{"formula": "silver subfluoride (Ag2F)", "case": "(11-20)-oriented surface, t_film = 7.4 Å", "xc": "GGA-PBEsol", "work function [eV]": 4.42}
{"formula": "HfZrTiN3", "sg": "P3m1", "case": "neutral N vacancy (next to 3 Hf and 3 Ti), 24-atom cell", "xc": "GGA-PBEsol", "mean outward shift of the defect site's first shell of neighbours [Å]": 0.051, "largest shift of a host atom [Å]": 0.081}
{"formula": "ZrTi2N3", "sg": "P-3m1", "xc": "GGA-PBEsol", "volume [Å³/atom]": 10.1}
{"formula": "trigonal sodium selenite", "sg": "P321", "expt.": "Na2SeO3 (P21/c): formation enthalpy -958.6 kJ/mol (298 K)", "xc": "MACE-MPA-0+D3(BJ) (machine-learned potential)", "formation energy [eV/atom]": -1.63}
{"formula": "rhombohedral Zn4MgO5", "sg": "R3m", "case": "N(O) center (site 4 of 5), with 20% nitrogen", "xc": "GGA-PBEsol", "lattice constant a [Å]": 3.218, "lattice constant c [Å]": 40.30, "mean distance from the doped site to its 4 nearest neighbours [Å]": 2.015, "change in volume per atom [%]": 1.690}
{"formula": "LaY5Al2O12", "sg": "Cm", "xc": "GGA-PBEsol", "remark": "doubtful", "hole mass (harmonic mean over directions) [m_e]": 1.945}
{"formula": "rhombohedral Ag2ReCl6", "sg": "R-3", "case": "isolated sheet, number of layers: 1", "xc": "rev-vdW-DF2", "ionization energy [eV]": 6.39}
{"formula": "Y2O3", "sg": "Pccn", "case": "(010) surface, 18.2 Å film", "expt.": "Y2O3 (Ia-3): electron affinity 1.84 eV", "xc": "r²SCAN", "electron affinity [eV]": 1.53}